DFT results

compound; symmetry; case; theory; maximum power factor per unit relaxation time (PF/τ) for Seebeck magnitudes ≥ 100 μV/K at room temperature [×10¹⁰ W/(m K² s)]
Tl2AlF5; #63; electrons; r2SCAN+SOC; 6.0